First-principles data

| Formula | Symmetry | Case | Method | Remark | Result |
|---|---|---|---|---|---|
| monoclinic Ge2O7ScY | C2, #5 | - | HSE06+BSE | - | refractive index at 589 nm including excitonic effects 1.974 |
| orthorhombic Ir2SiZr | Cmcm, #63 | biaxially strained by -2.25% in the (010) plane | DFT (PBEsol) | - | average DOS within approximately ±0.2 eV of the Fermi level 0.560 states/eV per atom; strain energy 23.60 meV per atom; ⟨σ_∥⟩ (tension positive) -11.05 GPa |
| rhombohedral AsO3Sc | R3m, #160 | - | DFT (PBEsol) | - | B_0 90 GPa |
| monoclinic AlGa2P3 | Cm, #8 | pressure: 3 GPa | r2SCAN meta-GGA | - | a 14.18 angstrom; cell parameter along the b axis 3.808 angstrom; cell length c 9.105 angstrom; D_calc 3.644 g/cm³; avg. NN distance r_NN 2.336 angstrom; shortest P–X distance (X in the first shell) 2.333 angstrom |
| rhombohedral O2RbY | R-3m, #166 | [11-20]–[1-100] shear strain: +2.25% | DFT-LDA | doubtful | hole eff. mass (directional harmonic avg.) 1.007 m₀ |
| orthorhombic Cu3Ni3V2 | Pmmm, #47 | +3.6% [010] uniaxial strain | PBEsol+SOC | - | average DOS within approximately ±0.2 eV of the Fermi level 1.253 states/eV per atom; maximum spin magnetic moment on a single atom 1.586 μB; maximum absolute local orbital moment 0.016 μB |
| orthorhombic OSe2SnSr | P212121, #19 | - | MACE-MPA-0 (machine-learned potential) | - | cell volume per atom 27.3 Å³ per atom |
| rhombohedral GeMo3Nb3Pb | R3, #146 | +1% [0001] uniaxial strain | OFR2 | - | computed band gap 0.00 eV |
| orthorhombic Al2NP | Pmn21, #31 | - | r2SCAN meta-GGA | - | computed E_g (direct) 0.689 eV |
| monoclinic Pt2Se3Te3V | Cm, #8 | - | HSE06 hybrid DFT | - | maximum spin magnetic moment on a single atom 1.942 μB |
| rhombohedral Ag3RhSr4 | R-3m, #166 | - | r2SCAN meta-GGA | - | average DOS within approximately ±0.2 eV of the Fermi level 0.531 states/eV per atom; modulus of rigidity (Hill average) 15.70 GPa; Hill Young's modulus E_H 41.13 GPa; single-crystal elastic constant C11 55.60 GPa; single-crystal elastic constant C12 27.31 GPa; single-crystal elastic constant C13 24.55 GPa |
| triclinic Cd4S4SeZn | P1, #1 | -0.5% [010] uniaxial strain | HSE06 hybrid DFT | - | computed band gap 2.12 eV |
| tetragonal Bi2ClO4Sc | P4/mmm, #123 | - | r2SCAN meta-GGA | - | Debye temperature Θ_D from the average sound velocity 322.3 K |
| orthorhombic BaCaO6Ti2 | Pmm2, #25 | - | HSE12 | - | computed band gap 4.24 eV |
| tetragonal Ag8Co | I4/mmm, #139 | - | PET-OMat-S (machine-learned potential) | - | single-crystal elastic constant C44 35.68 GPa; isotropic Poisson ratio (VRH) 0.385; longitudinal acoustic velocity (polycrystalline average) 3.487 km s⁻¹; v_t (polycrystal) 1.507 km s⁻¹; Debye temperature Θ_D from the average sound velocity 196.6 K |
| monoclinic HgNa2Se3SiTe | Cm, #8 | - | r2SCAN meta-GGA | - | computed E_g (direct) 1.413 eV |
| La2Ni4AlSi3 | P-4m2 | - | PET-OMat-S (machine-learned potential) | - | single-crystal elastic constant C44 69.72 GPa; isotropic Poisson ratio (VRH) 0.317; longitudinal acoustic velocity (polycrystalline average) 5.389 km s⁻¹; v_t (polycrystal) 2.789 km s⁻¹; Debye temperature Θ_D from the average sound velocity 365.3 K |
| trigonal SiSn | P3m1, #156 | - | DFT (PBEsol) | - | hole eff. mass (directional harmonic avg.) 0.100 m₀ |
| monoclinic Mn3Pd4 | C2/m, #12 | - | HSE06 hybrid DFT | not the ground state | heat of formation -0.52 eV atom⁻¹ |
| BaCaIrZn6 | P3m1 | - | HISS | - | computed band gap 0.00 eV |
| monoclinic Co3NiS4Se4 | C2/m, #12 | - | HSE06 hybrid DFT | - | average DOS within approximately ±0.4 eV of the Fermi level 0.342 states/eV per atom |
| tetragonal Ag2Ga2Y | I4/mmm, #139 | pressure: 10 GPa | HSE06 hybrid DFT | - | computed band gap 0.00 eV |
| HfPdCuIn | F-43m | - | vdW-DF3-opt2 | - | average DOS within approximately ±0.2 eV of the Fermi level 0.385 states/eV per atom; mean Fermi velocity ⟨v_F⟩ 5.328 10⁵ m/s |
| hexagonal Bi2Hf6P | P-62m, #189 | - | r2SCAN meta-GGA | - | cell volume per atom 21.2 Å³ per atom |